## Mg3ZnAl (C2/m), (110) surface, 8.4 Å film
r2SCAN results
average nearest-neighbor distance: 2.793 angstrom
vertical distance between the film's topmost and bottommost nuclei: 8.295 angstrom
smallest interatomic separation: 2.694 angstrom

## Nb8Ni (I4/mmm), (100) surface, 14.3 Å film
r2SCAN results
average nearest-neighbor distance: 2.687 angstrom
vertical distance between the film's topmost and bottommost nuclei: 12.58 angstrom
smallest interatomic separation: 2.355 angstrom

## ordered Sn0.2Ge0.8Se0.8Te0.2(11-20) slab (No. 160), 6.0 Å thin film
HSE06 results
average nearest-neighbor distance: 2.513 angstrom
vertical distance between the film's topmost and bottommost nuclei: 4.242 angstrom
smallest interatomic separation: 2.319 angstrom

## MgFeIr2 intermetallic (No. 225), (1 1 0) face, 4.3 Å thin film
PBEsol results
average nearest-neighbor distance: 2.517 angstrom
vertical distance between the film's topmost and bottommost nuclei: 3.206 angstrom
smallest interatomic separation: 2.445 angstrom

## LaYPd2In4 intermetallic (No. 38), (0 1 0) face, 11.4 Å thin film
r2SCAN results
average nearest-neighbor distance: 2.818 angstrom
vertical distance between the film's topmost and bottommost nuclei: 9.447 angstrom
smallest interatomic separation: 2.718 angstrom

## TaSn2 (Fddd), (010) surface, 9.8 Å film
r2SCAN results
average nearest-neighbor distance: 2.801 angstrom
vertical distance between the film's topmost and bottommost nuclei: 8.563 angstrom
smallest interatomic separation: 2.691 angstrom

## Ca2Pd2In3 intermetallic, slab model of the (110) surface, roughly 8 angstroms thick, using the ordered phase's crystallographic axes, outermost calcium atoms replaced by strontium
PBEsol results
average nearest-neighbor distance: 2.761 angstrom
vertical height h between the lowest and highest atoms: 7.122 angstrom
shortest interatomic distance between a substituted site and the remainder of the film: 3.200 angstrom

## titanium molybdenum ruthenium nitride (TiMo2RuN4) (No. 164), (11-20) face, 5.7 Å thin film
r2SCAN results
average nearest-neighbor distance: 2.016 angstrom
vertical distance between the film's topmost and bottommost nuclei: 4.248 angstrom
smallest interatomic separation: 1.981 angstrom

## NbMnRuIr (F-43m), (110) surface, 8.7 Å film
PBEsol results
average nearest-neighbor distance: 2.598 angstrom
vertical distance between the film's topmost and bottommost nuclei: 6.870 angstrom
smallest interatomic separation: 2.532 angstrom

## CrB-type scandium monosilicide(1 0 0) slab, 5.9 Å thin film
r2SCAN results
average nearest-neighbor distance: 2.555 angstrom
vertical distance between the film's topmost and bottommost nuclei: 4.082 angstrom
smallest interatomic separation: 2.348 angstrom

## corundum-type indium oxide(0001) slab, 7.3 Å thin film
HSE06 results
average nearest-neighbor distance: 2.058 angstrom
vertical distance between the film's topmost and bottommost nuclei: 5.029 angstrom
smallest interatomic separation: 1.978 angstrom

## alpha′-Ag3In(1 1 1) slab, 4.8 Å thin film
r2SCAN results
average nearest-neighbor distance: 2.958 angstrom
vertical distance between the film's topmost and bottommost nuclei: 2.770 angstrom
smallest interatomic separation: 2.955 angstrom